DFT results

According to HSE06, a Ge vacancy near the SiO2/relaxed Si0.25Ge0.75(001) interface (in the Si0.25Ge0.75, 6.1 Å away from interface 2, site bonded to 3 germanium and 1 silicon atoms) (remark: one site in one model; one charge is only metastable; this method missed its lab check) has an energy of the -3/-4 transition level relative to the valence-band edge of Si0.25Ge0.75 of 1.10 eV, a (-3/-4) charge transition level below the CBM of Si0.25Ge0.75 of -0.27 eV, a -3/-4 CTL referenced to the VBM of amorphous SiO2 of 5.47 eV and an E_C − E_t (-3/-4, a-SiO2) of 2.00 eV. At the PBEsol ΔSCF on r2SCAN+rVV10 geometries level, a Si atom (bonded to 2 C and 2 Cl) of intact adsorbed SiMe2Cl2 on Ir(111)-(2×2) with 0.25 ML of O in fcc sites (0.98 nm⁻² coverage) (remark: its lab check passed, but had no case like this; at best metastable, as a reacted form is lower) shows a Si 2p3/2 core-level binding energy relative to E_F (calibrated against one experimental peak) of 101.54 eV. At the ωB97M-V/C-PCM//B3LYP-D4 level, the cleavage of the Hf–O bond by H3PO4 in water for the Hf(OH)3-OHf(OH)3 cluster model of HfO2 (extra explicit waters: 3, etchant: 1 M, path: new group binds to the metal first) (remark: this method missed its lab check; the change with temperature is unreliable; the metal has fewer neighbors than in many solids, so may react far more easily than its film; the metal may hold too few waters; ωB97M-V's barriers on metals are below measured ones; forms with a further bridge, which can be much lower, were left out) shows a log10 of the per-bond transition state theory rate in s⁻¹ at 80 °C in 1 M etchant of 4.3 and a log10 of the per-bond transition state theory rate in s⁻¹ at 160 °C in 1 M etchant of 5.9. At the HSE06 on r2SCAN+rVV10 geometries level, Sc-P co-doped Pbcn HfO2 (9.38 cat.% Sc, 9.38 cat.% P) (σ = 0, single SQS configuration, Hf26Sc3P3O64) (remark: not checked against measurements) shows a top of the occupied states relative to that of the polar Pca2_1 phase, anion-aligned of -0.49 eV and a ΔE_CBM vs polar Pca21 phase (anion alignment) of -0.58 eV. At the RPBE on r2SCAN geometries level, Be at an interstitial site in CoSi2 (cobalt disilicide) (space group Fm-3m) (remark: not checked against measurements) shows a dissolution energy of Be, referenced to bulk Be of 0.65 eV. According to HSE06, As substituting for Si next to Zr substituting for Si in quartz (silica) (space group P3_221) (overall spin moment 1 μB when the defect charge is 0, 0 μB when it is -1) (remark: one charge is never the lowest (negative U)) has a (0/-1) CTL above the VBM of 3.70 eV and a (0/-1) CTL below the CBM of 4.12 eV. At the RPBE level, H diffusion along the Σ13 (431)[-111] symmetric tilt grain boundary in bcc Mo (remark: the same calculation in r2SCAN missed its lab check) shows an activation enthalpy of diffusion in the [-111] direction, including any defect formation enthalpy of 0.23 eV, an activation enthalpy of diffusion in the [2-57] direction, including any defect formation enthalpy of 0.74 eV, a change in diffusion activation energy from bulk to boundary (direction of lowest activation energy) of 0.07 eV and a difference between grain-boundary and bulk activation energies plus segregation energy (lowest-barrier direction) of -0.66 eV. According to r2SCAN molecular dynamics, the recoil ejection of HfF from the surface of fluorinated m-HfO2(001) with 7.6 bridging F nm⁻², plus 0.9 nm⁻² O → 2 F replacements (HfF (bridging ligands included) given a 27.05 eV kick normal to and out of the surface, 5 Hf-O, 1 Hf-F and 1 F-Hf bonds to the surface, Hf lying 2.23 Å below the top atom, 1.06 nm² lateral cell, 0 K, one MD run, desorbing fragment = kicked atoms with retained ligands, minus any that broke loose) has a retarding force on the leaving fragment at 10.11 fs of 7.75 eV/Å, a retarding force on the leaving fragment at 21.42 fs of 6.28 eV/Å, a retarding force on the leaving fragment at 33.62 fs of 4.45 eV/Å, a retarding force on the leaving fragment at 45.36 fs of 3.99 eV/Å, a retarding force on the leaving fragment at 58.73 fs of 4.50 eV/Å and a retarding force on the leaving fragment at 72.89 fs of 4.14 eV/Å.